[HSE06@PBE] SnHfZn₂O₆ (space group R3), under biaxial strain of +1.6% in the (101̄0) plane: theoretical Eg^dir = 4.151 eV
[DFT-LDA] Al₂GaInN₄ (space group P4̄2m), under biaxial strain of +3% in the (100) plane: hole effective mass (harmonic mean over directions) = 0.474 m_0, strain-induced change in total energy = 14.15 meV atom⁻¹, mean in-plane stress (negative in compression) = 6.404 GPa
[GGA-PBEsol] MoTiN₂ (space group C2/m): shortest N–neighbor distance in the first coordination shell = 2.115 Å, maximum first-shell bond length around nitrogen = 2.169 Å
[GGA-PBEsol] MoHfS₄, atomically thin sheet, under an in-plane biaxial strain of +1.5%: electron work function = 6.2 eV
[GGA-PBE] Hf3Zr2C5 (space group R-3m), +2% uniaxial strain along [0001]: theoretical Eg = 0.0 eV
[WC] CsCl-type cobalt monosilicide (remark: doubtful: it includes the strain energy of another functional's geometry): structural energy difference relative to the P213 form = 211.1 meV atom⁻¹
[GFN1-xTB (tight binding)] HfTi3O8 (space group C222), -3% biaxial strain in the (001) plane: atomic volume = 10 Å³ per atom
[MACE-MPA-0 (machine-learned potential)] VCoN₂ (space group R3̄m): atomic volume = 8 Å³ per atom
[PBEsol+D3(BJ)] CdI2-type magnesium dichloride (remark: without LO-TO splitting): top zone-centre optical mode = 372 1/cm
[GGA-PBE] ZnCa₂O₂Cl₂ (space group I4/mmm): hole effective mass (harmonic mean over directions) = 0.720 m_0
[GGA-PBEsol] ZnMgH₃F (space group Amm2): hole effective mass (harmonic mean over directions) = 0.593 m_0
[PET-OMAD-S (machine-learned potential)] Ru₄NbTa₂Ti (space group Cmmm): polycrystalline shear modulus in the Voigt-Reuss-Hill approximation = 71.95 GPa, VRH-averaged elastic modulus E = 196.3 GPa